When Ba1 Cu1 Lu1 S3 in Cmcm, no. 63 is calculated with r2SCAN, the volumetric mass density is 5.83 g/cc, the decomposition energy (negative if stable) is -60 meV atom⁻¹ and the atomization energy per atom is 5.14 eV atom⁻¹.

We ran r2SCAN on H3 Li1 Mg1 in R3c, no. 161 and found that its r2SCAN electronic dielectric constant is 3.61.